| Formula | Space group | Method | Modulus of rigidity (Hill average) [GPa] | Hill Young's modulus E$_{H}$ [GPa] | Single-crystal elastic constant C11 [GPa] | Single-crystal elastic constant C12 [GPa] | Single-crystal elastic constant C44 [GPa] | Γ-point frequency of the computational cell's topmost phonon branch [cm^-1] |
|---|---|---|---|---|---|---|---|---|
| Cr$_{4}$AgZnSe$_{8}$ | F$\bar{4}$3m, no. 216 | PET-OMat-S (machine-learned potential) | 25.28 | 67.55 | 97.58 | 54.34 | 28.06 | 283.2 |